* Ag6InSn in P4/mmm, #123: r2SCAN+D3(BJ) (remark: doubtful: it includes the strain energy of another functional's geometry) E_form 0.0 eV per atom
* YCuOSe in R3m, #160: DFT-PBEsol E_form -1.8 eV per atom
* ordered InTe0.125S0.375Se0.5 in P3m1, #156: PBE+D3 (remark: doubtful: it includes the strain energy of another functional's geometry) E_form -0.5 eV per atom
* ordered AuCl0.8Br0.2 in I4/mmm, #139: DFT-r2SCAN (remark: doubtful: it relaxed to a cell whose proportions differ from the given one's by over 8%) E_form 0.0 eV per atom
* Sc2InN3 in C2/m: DFT-PBEsol (remark: doubtful: it includes the strain energy of another functional's geometry) E_form -1.3 eV per atom
* CuSiSb2 in P4/mmm, #123: MACE-MPA-0 (machine-learned potential) E_form 0.4 eV per atom
* Hf3W3Zn4 in Amm2, #38: DFT (LDA) (remark: doubtful: it includes the strain energy of another functional's geometry) E_form 0.1 eV per atom
* Ni2CuSn in Fm-3m: optB88-vdW E_form -0.1 eV per atom
* Ga4P3Sb in Amm2: PBE+D3 (remark: doubtful: it includes the strain energy of another functional's geometry) E_form -0.3 eV per atom
* Co3CuTe4 in P2/m, #10: DFT (LDA) (remark: doubtful: it includes the strain energy of another functional's geometry) E_form -0.1 eV per atom
* ZrMnGa2 in Cmmm, #65: PET-OMat-S (machine-learned potential) E_form -0.3 eV per atom
* YNbO2Se2 in P-4m2, #115: DFT-PBE E_form -1.3 eV per atom
* ordered Hf0.125Zr0.75Ti0.125N in P2/m, #10: DFT-PBE (remark: doubtful: it includes the strain energy of another functional's geometry) E_form -1.7 eV per atom
* Mo3Ni3Ge2Si in P-6, #174: DFT-PBEsol E_form -0.3 eV per atom
* TaTiC2 in P4/mmm: WC E_form -0.9 eV per atom
* Hf2Ta3C5 in R-3m, #166: DFT-PBEsol E_form -0.8 eV per atom
* Ba2PbSn3O9 in P4/mmm, #123: DFT-r2SCAN E_form -2.2 eV per atom
* WMoSTe3 in P3m1: DFT (LDA) (remark: doubtful: it includes the strain energy of another functional's geometry) E_form -0.3 eV per atom
* InAlSe3 in R3c, #161: DFT-PBE E_form -0.6 eV per atom
* ordered GaP0.2As0.8 in I-4, #82: DFT-PBE E_form -0.4 eV per atom
* Ga3Se2S in Cm: PET-OMat-S+D3(BJ) (machine-learned potential) E_form -0.6 eV per atom
* ordered ScSbSe1.5Te1.5 in Cm, #8: PBE+D3(BJ) E_form -0.7 eV per atom
* HfNbAlC in P-6m2, #187, ordered P-6m2 structure with 33% unlike-atom pairs: MACE-MPA-0 (machine-learned potential) E_form -0.6 eV per atom
* ordered Ba0.5Ca0.5HfO3 in Amm2, #38: DFT-r2SCAN (remark: doubtful: two programs disagree under PBEsol) E_form -3.6 eV per atom
* ZrSeTe in P3m1, #156: PET-MAD-S 1.6 (machine-learned potential) (remark: doubtful: it includes the strain energy of another functional's geometry) E_form -1.3 eV per atom
* BeAu4Se6 in R-3m: MACE-MPA-0 (machine-learned potential) E_form 0.0 eV per atom
* AuNi2Sn in Fm-3m, #225: SevenNet-l3i5 (machine-learned potential) E_form -0.1 eV per atom
* ZrSn2 in Fddd, #70: DFT-PBE E_form -0.4 eV per atom
* YFe2 in P63/mmc, #194: SevenNet-l3i5 (machine-learned potential) E_form -0.1 eV per atom
* ordered Hf0.5Zr0.5SnO4 in C2/m, #12: MACE-MPA-0 (machine-learned potential) E_form -2.7 eV per atom
* G-phase Hf6Ni16Si7: DFT-PBE E_form -0.8 eV per atom
* LiAg3Cl2Br2 in P4mm, #99: PET-OMAD-S (machine-learned potential) E_form -0.7 eV per atom